MgO3Ti, (0001) slab, ca. 9 Å thick, outermost titanium exchanged for tin by LAK → computed smallest direct gap 2.541 eV
orthorhombic Ga2S2Se [Imm2], (100) surface plane, slab thickness = 5.6 Å by HSE06@PBE → computed smallest direct gap 2.745 eV
rhombohedral CdHgTe2 [R3m], (11-20) surface plane, slab thickness = 7.1 Å by HSE06 hybrid DFT → computed smallest direct gap 1.661 eV
rhombohedral GeSSb2Te3 [R3m], two-dimensional (2D) nanosheet, 1-layer by HSE06 hybrid DFT → computed smallest direct gap 0.729 eV